Computed values

| Compound | Space group | System | Method | Result | measured |
|---|---|---|---|---|---|
| ytterbium sesquioxide | Pmma | - | r²SCAN+rVV10 | computed direct gap Eg^dir 0.45 eV | Yb2O3 (Ia-3): band gap = 5.2 eV |
| CrAlTl₂F₆ | I4/mmm | - | r²SCAN+U | V/N 15.4 Å³ per atom | - |
| HfCeO₄ | P-4m2 | - | DFT (r2SCAN) | formation enthalpy -3.66 eV atom⁻¹ | - |
| zinc molybdenum oxide | I-4 | - | hybrid DFT (HSE06) | computed band gap 6.04 eV | ZnMoO4 (wolframite, P2/c): band gap = 3.22 eV |
| BaSrCaWO6 | F-43m | - | DFT (r2SCAN) | mass per unit volume 6.25 g/cc; decomposition energy (negative if stable) 38 meV/atom; energy of cohesion 6.12 eV atom⁻¹ | - |
| Y₂OS₂ | P2₁/c | - | diffusion Monte Carlo on cohesion (with LDA's fixed nodes, against r²SCAN) | diffusion Monte Carlo correction to the cohesive energy 0.08 eV atom⁻¹ | - |
| FeMn₂NaO₄ | I-4 | - | r²SCAN+U | V/N 13.2 Å³ per atom | - |
| mercury titanate | R-3c | - | DFT (LDA) | mass per unit volume 8.96 g/cc | - |
| manganese perrhenate | C2/m | - | r²SCAN+U+rVV10 | formation enthalpy -1.89 eV atom⁻¹ | - |
| AuLaSi | I4₁md | - | DFT (r2SCAN) | formation enthalpy -0.92 eV atom⁻¹ | - |
| SnLi₈Si | R-3m | pair: Si Sn | a learned potential | ML-potential energy change for the most favourable interchange of two atoms (ML-relaxed cells, not DFT-relaxed) -0.18 eV; ΔE of the lowest-energy other atomic arrangement vs. the reference crystal by machine-learning force field (minimal cells, or any cell if clearly more stable than the reference, MLFF-relaxed and not DFT-relaxed) -11 meV/atom | - |
| Be₂BaAs₂ | I4/mmm | - | r²SCAN+rVV10 | net magnetization 0.00 Bohr magnetons per atom | - |